Calculated properties

DFT (r2SCAN) run on rhombohedral LiNbO₃ (R3c), LiNbO₃-type crystal, [21̄1̄0] shear loading on (0001), cell otherwise free to relax finished: minimum eigenvalue of the acoustic tensor at 14% shear strain = 3.0 GPa
DFT (r2SCAN) run on orthorhombic NiSi (Pnma), MnP prototype, b < a < c setting, [100] tensile loading, other stresses relaxed to zero finished: minimum eigenvalue of the acoustic tensor at 3.8% tensile strain = 21.9 GPa
DFT (r2SCAN) run on NiAl (Pm-3m), in compression along [110], other stresses relaxed finished: lowest elastic wave modulus when strained 12% in compression = 1.9 GPa
DFT (r2SCAN) run on Rh (Fm-3m), in uniaxial strain normal to (111), lateral lattice held (remark: run without spin, though a magnetic state lies lower at the highest stress; past the first instability in r2SCAN) finished: minimum eigenvalue of the acoustic tensor at 12% tensile strain = 40.0 GPa, minimum eigenvalue of the acoustic tensor at 15% tensile strain = 21.6 GPa
DFT (r2SCAN) run on cubic Mo (Im3̄m), under (110)[11̄1] shear, all other stress components relaxed finished: minimum eigenvalue of the acoustic tensor at 17.5% shear strain = 11.0 GPa
DFT (r2SCAN) run on cubic Ir (Fm3̄m), [110] compression with full transverse and shear relaxation (remark: past the first instability in r2SCAN) finished: lowest elastic wave modulus when strained 12% in compression = 88.1 GPa, lowest elastic wave modulus when strained 17.4% in compression = -184.3 GPa
DFT (r2SCAN) run on cubic TiN (Fm3̄m), stretched equally in all directions within (100), thickness unconstrained finished: ρv² of the softest acoustic branch as q → 0 (ε_biaxial = 4%) = 144.0 GPa
DFT (r2SCAN) run on WSi2 (I4/mmm), C11b structure, under a constant hydrostatic pressure of 4 GPa, in tension along [100], other stresses relaxed, stress and strain counted from the hydrostatic state (remark: past the first instability in r2SCAN) finished: minimum eigenvalue of the acoustic tensor at 15% tensile strain = 25.4 GPa
DFT (r2SCAN) run on cubic Si (Fd3̄m), [110] compression with full transverse and shear relaxation finished: lowest elastic wave modulus when strained 14% in compression = 5.7 GPa
DFT (r2SCAN) run on cubic CoSi₂ (Fm3̄m), fluorite-type structure, in uniaxial strain normal to (100), lateral lattice held (remark: run without spin, though a magnetic state lies lower at the highest stress) finished: minimum eigenvalue of the acoustic tensor at 24% tensile strain = 28.0 GPa
DFT (r2SCAN) run on hexagonal TaN (P6̄m2), structure type WC, compressive load ∥ [0001], other σij = 0 finished: lowest elastic wave modulus when strained 16% in compression = 141.5 GPa, lowest elastic wave modulus when strained 20% in compression = 19.1 GPa
DFT (r2SCAN) run on cubic HfN (Fm3̄m), tensile axis ∥ [100], all other σij = 0 finished: minimum eigenvalue of the acoustic tensor at 5% tensile strain = 101.6 GPa, minimum eigenvalue of the acoustic tensor at 7.5% tensile strain = 74.0 GPa
DFT (r2SCAN) run on hexagonal Si₃N₄ (P6₃/m), β-Si₃N₄-type phase, (011̄0)[21̄1̄0] slip system, shear with all other strains free to relax finished: minimum eigenvalue of the acoustic tensor at 19.2% shear strain = 34.0 GPa
DFT (r2SCAN) run on hexagonal GaN (P6₃mc), hexagonal wurtzite, hydrostatic pressure held at 4 GPa, stretched along [21̄1̄0], other stresses kept at their hydrostatic values, stress and strain zeroed after pressurization finished: minimum eigenvalue of the acoustic tensor at 20% tensile strain = 27.3 GPa
DFT (r2SCAN) run on W (Im-3m), under a constant hydrostatic tension of 2 GPa, in shear on (112) along [-1-11], other stresses relaxed, stress and strain counted from the hydrostatic state finished: minimum eigenvalue of the acoustic tensor at 17.5% shear strain = 4.8 GPa
DFT (r2SCAN) run on cubic RuAl (Pm3̄m), under (110)[11̄1] shear, all other stress components relaxed finished: minimum eigenvalue of the acoustic tensor at 14% shear strain = 69.7 GPa, minimum eigenvalue of the acoustic tensor at 17.5% shear strain = 54.0 GPa